Computed values

intermetallic Co4Ni (space group #71) (-1.6% isotropic strain within the (100) plane) was studied in BEEF-vdW, where its V/N equals 10.8 Å³ per atom.

Within DFT-HSE06, intermetallic CrFeCo4Al2 (space group #166) is found to have a V/N of 11.9 Å³ per atom.